First-principles data

amorphous InGaZnO4, Ga atom (with a share of the trapped electrons; neighbours O at 1.85, 1.90 and 1.93 Å; nearest metal In at 2.91 Å; 3.12 Å from the defect) at an O vacancy holding one H (charge -1; as H on metal; the missing O was bonded to 2 In and 1 Ga; nearest metals In at 1.9 Å, In at 2.5 Å, Ga at 3.1 Å, Ga at 3.7 Å and Ga at 3.8 Å) by DFT (r2SCAN) (remark: such values missed their lab check; a learned potential made the glass; it may ionize in a larger cell; metals trap two of the electrons, and in HSE06 such forms are almost never as stable as charge +1) -> quadrupole coupling C_Q of ⁷¹Ga 12.3 MHz, field-gradient asymmetry η 0.57